Crystal, System, Theory, Remark, Result
low-cristobalite SiO2(101) (single-silanol coverage: 4.9 nm⁻²), "band of the antisymmetric Si-C stretch of CH3 bonded to Si (mixed with the motion of the slab's own bonds; rock of CH3 bonded to Si; 2 modes per cell) at the reacting site before the step O-SiMe3* + AlMe3 → O-AlMe2* + SiMe4 (earlier: SiMe3(NMe2) binds at O-H and loses NMe2 as HNMe2), 1.6 nm² cell", rev-vdW-DF2, "not checked against measurements; less sure, as it couples to atoms that were held", "integrated IR absorption intensity per cell, polarised along the surface normal 0.1 km/mol"
otherwise H-terminated Si(110), "band of the Si-H stretch of SiH3 bonded to Si (one mode per cell) at the reacting site after the step Si2H6(g) → SiH3* + SiH3* (at two bonded surface atoms (bare Si and bare Ge)), 1.3 nm² cell", PBEsol, "not checked against measurements; the product may have lower forms; rough, from few k-points", "absolute IR intensity A per cell (E ∥ surface, both directions summed) 270 km/mol"